Calculated properties

With scalar-relativistic ωB97M-V, we obtain for a single gas-phase pair of neutral Ga and Cs atoms (head-on approach along the lowest potential curve found, at the stated c.m. energy) (remark: not checked against measurements) a distance of closest approach at 1000 eV of 0.659 angstrom and a distance of closest approach at 3000 eV of 0.4665 angstrom.
Calculations on an isolated pair of neutral B and Y atoms (lowest electronic state found, head-on collision, by centre-of-mass energy) with scalar-relativistic r²SCAN (remark: not checked against measurements) yield a distance of closest approach at 1 eV of 1.585 angstrom, a distance of closest approach at 3 eV of 1.470 angstrom, a distance of closest approach at 10 eV of 1.263 angstrom, a distance of closest approach at 30 eV of 1.044 angstrom, a distance of closest approach at 100 eV of 0.802 angstrom and a distance of closest approach at 300 eV of 0.575 angstrom.
Calculations on an isolated pair of neutral Sn and Pb atoms (lowest electronic state found, head-on collision, by centre-of-mass energy) with scalar-relativistic Hartree-Fock (remark: not checked against measurements; lacks spin-orbit coupling, which matters here) yield a distance of closest approach at 1 eV of 2.280 angstrom, a distance of closest approach at 3 eV of 2.124 angstrom, a distance of closest approach at 10 eV of 1.861 angstrom, a distance of closest approach at 30 eV of 1.585 angstrom and a distance of closest approach at 100 eV of 1.294 angstrom.
Calculations on a single gas-phase pair of neutral Nb and La atoms (head-on approach along the lowest potential curve found, at the stated c.m. energy) with scalar-relativistic Hartree-Fock (remark: not checked against measurements) yield a distance of closest approach at 3 eV of 2.051 angstrom, a distance of closest approach at 10 eV of 1.781 angstrom, a distance of closest approach at 30 eV of 1.532 angstrom, a distance of closest approach at 100 eV of 1.247 angstrom, a distance of closest approach at 300 eV of 0.978 angstrom and a distance of closest approach at 1000 eV of 0.712 angstrom.
With scalar-relativistic MP2, we obtain for a single gas-phase pair of neutral Tc and Pt atoms (head-on approach along the lowest potential curve found, at the stated c.m. energy) (remark: not checked against measurements; lacks spin-orbit coupling, which matters here; less sure, as one determinant describes the pair poorly) a distance of closest approach at 100 eV of 1.183 angstrom.
With scalar-relativistic LDA, we obtain for a single gas-phase pair of neutral Fe and Ta atoms (head-on approach along the lowest potential curve found, at the stated c.m. energy) (remark: not checked against measurements; lacks spin-orbit coupling, which matters here) a distance of closest approach at 1 eV of 1.469 angstrom, a distance of closest approach at 3 eV of 1.435 angstrom, a distance of closest approach at 10 eV of 1.350 angstrom, a distance of closest approach at 30 eV of 1.219 angstrom and a distance of closest approach at 100 eV of 1.025 angstrom.
Calculations on an isolated pair of neutral Tc and Ag atoms (lowest electronic state found, head-on collision, by centre-of-mass energy) with scalar-relativistic ωB97M-V (remark: not checked against measurements) yield a distance of closest approach at 1000 eV of 0.695 angstrom and a distance of closest approach at 3000 eV of 0.4947 angstrom.
Calculations on a single gas-phase pair of neutral C and Cd atoms (head-on approach along the lowest potential curve found, at the stated c.m. energy) with scalar-relativistic CCSD(T) (remark: not checked against measurements) yield a distance of closest approach at 1000 eV of 0.4174 angstrom and a distance of closest approach at 3000 eV of 0.2676 angstrom.
Calculations on a single gas-phase pair of neutral Ca and Cs atoms (head-on approach along the lowest potential curve found, at the stated c.m. energy) with scalar-relativistic CCSD(T) (remark: not checked against measurements) yield a distance of closest approach at 3000 eV of 0.4212 angstrom.
With scalar-relativistic MP2, we obtain for a single gas-phase pair of neutral Al and Ti atoms (head-on approach along the lowest potential curve found, at the stated c.m. energy) (remark: not checked against measurements) a distance of closest approach at 1 eV of 1.969 angstrom, a distance of closest approach at 3 eV of 1.701 angstrom, a distance of closest approach at 10 eV of 1.451 angstrom, a distance of closest approach at 100 eV of 0.921 angstrom, a distance of closest approach at 300 eV of 0.649 angstrom and a distance of closest approach at 1000 eV of 0.4281 angstrom.
Calculations on an isolated pair of neutral Br and Au atoms (lowest electronic state found, head-on collision, by centre-of-mass energy) with scalar-relativistic PBE0 (remark: not checked against measurements) yield a distance of closest approach at 1000 eV of 0.699 angstrom and a distance of closest approach at 3000 eV of 0.513 angstrom.
Calculations on a single gas-phase pair of neutral Li and Cl atoms (head-on approach along the lowest potential curve found, at the stated c.m. energy) with scalar-relativistic MP2 (remark: not checked against measurements) yield a distance of closest approach at 1000 eV of 0.2299 angstrom.